According to r²SCAN, Co4RhIr (P4/mmm) has a lowest energy among non-FM spin configurations, referenced to FM of 115 meV per magnetic atom. According to r2SCAN+U, VO (Cmcm) has a lowest energy among non-FM spin configurations, referenced to FM of -423 meV per magnetic atom. At the r²SCAN level, tetragonal La2NiSe2S2 (I4/mmm) shows a lowest energy among non-FM spin configurations, referenced to FM of -136.5 meV per magnetic atom. According to r2SCAN+U, Mn2FeO3 (I-4m2) has a lowest energy among non-FM spin configurations, referenced to FM of -172 meV per magnetic atom. According to r2SCAN+U, orthorhombic vanadium(IV) oxide (Pbca) has a lowest energy among non-FM spin configurations, referenced to FM of 16 meV per magnetic atom. According to r2SCAN+U, Ba2CuTeO6 (Cmc21) has a lowest energy among non-FM spin configurations, referenced to FM of -5 meV per magnetic atom.